Crystal	Symmetry	Case	Method	Result
PbSb2O6-type calcium metaantimonate	P-31m	electrons as charge carriers	r2SCAN with spin–orbit coupling	maximum power factor per unit relaxation time (PF/τ) at 300 K 2.7 ×10¹⁰ W/(m K² s); maximum power factor per unit relaxation time (PF/τ) at 600 K 7.4 ×10¹⁰ W/(m K² s); maximum power factor per unit relaxation time (PF/τ) at 900 K 13 ×10¹⁰ W/(m K² s)
SiSe (silicon monoselenide)	Cmc21	-	r2SCAN and r2SCAN+rVV10	static dielectric constant 10